DFT results

PBEsol predicts that Te substituting for Br (site 1 of 2) in KTlPb2Br6 [R3] (1 in 18) has a net spin moment of the cell of 1 μB and a largest spin moment on one atom of 0.376 μB.
vdW-DF3-opt2 gives ScNbCo4 [F-43m] a density of states within about 0.4 eV of the Fermi level of 1.278 states/eV per atom.